| Formula | Space group | Case | Functional | Electronic density of states near the Fermi level (within about 0.4 eV) [states/eV per atom] |
|---|---|---|---|---|
| GaP5 | C2/c | at 6 GPa | LDA | 0.269 |